| Compound | Symmetry | System | Theory | Remark | HSE06 barrier min(Φ_e, Φ_h) for injection from GaAs at the most stable surface [eV] |
|---|---|---|---|---|---|
| monoclinic scandium hafnium oxide Sc₂HfO₅ | #15 | (101̄) slab, against: GaAs | band alignment (HSE06, as a correction to r²SCAN) | about 0.4 eV less on a face of like energy | 1.79 |